Simulation summary

| compound | space group | theory | result |
|---|---|---|---|
| hexagonal BaPtSb | P63/mmc | r²SCAN+rVV10 | net magnetic moment μ 0.00 Bohr magnetons per atom |
| double perovskite La2FeCrO6 | R-3 | r²SCAN+U, averaged at 300 K | ⟨m_h*⟩ 4.45 m_0 |
| BaInGeH | P3m1 | r²SCAN+rVV10 with independent particles and HSE06's gap, at long wavelengths | independent-particle birefringence Δn in the long-wavelength limit 0.688; static refractive index in the independent-particle approximation 3.75 |
| monoclinic LaSbPo | P21/m | r²SCAN+rVV10 | calculated density 8.01 g/cm³; ΔE vs. competing phases -84 meV/atom; cohesive energy 4.46 eV atom⁻¹; density of states at the Fermi level 0.16 per eV per atom |
| monoclinic TcAlSi | C2/m | r²SCAN+rVV10 | effective mass of electrons 0.59 m_0 |
| rhombohedral PaTaC2 | R-3m | r²SCAN | heat of formation -0.68 eV atom⁻¹ |
| trigonal BaCa2Bi2 | P-3m1 | r²SCAN+rVV10 | net magnetic moment μ 0.00 Bohr magnetons per atom |
| C15 NaPt2 | Fd-3m | phonons alone in PBEsol, at 300 K | electron mean free path λ (300 K) 12.5 nm |